Simulation summary

When the (001) RuAl2 surface [I4/mmm, #139] (8.4 Å thick film) is calculated with AM05, the work function is 2.76 eV. We ran r2SCAN on Sc replacing Nb in Nb3Te4 [P63/m, #176] (5.56% Sc-doped) and found that its lattice constant a is 10.86 Å, its lattice constant c is 3.699 Å, its mean distance from the doped site to its 8 nearest neighbours is 3.018 Å and its change in volume per atom is 1.325 %. We ran r2SCAN on the (101) Pd4Ni surface [I4/mmm, #139] (8.1 Å thick film) and found that its mean distance to the nearest neighbour is 2.600 Å, its distance between the film's outermost nuclei is 7.478 Å and its shortest distance between two atoms is 2.513 Å. We ran HSE06 on Li replacing Fe in Fe3Ge [Pm-3m, #221] (substituted fraction x = 1/24) and found that its density of states within about 0.4 eV of the Fermi level is 0.319 states/eV per atom, its spin polarisation near the Fermi level is -36.05 %, its net spin moment of the cell is 65.47 μB and its largest spin moment on one atom is 3.066 μB.